[PBE+U] TlCo₅F₁₂ in Cmmm, orthorhombic: cell parameter a = 6.853 Å, b = 6.946 Å, cell length c = 9.946 Å